* Cu2GaAlTe4 in I-42m: r2SCAN+rVV10 and r2SCAN effective e_33 along the optimum direction 0.09 C/m2, longitudinal piezoelectric d constant maximised over direction 1.2 pC/N, maximum shear piezoelectric charge constant 2.1 pC/N, abs(d_h) 0.0 pC/N, maximum longitudinal piezoelectric voltage coefficient 10.9 mV m/N, largest squared thickness coupling factor 0.1 %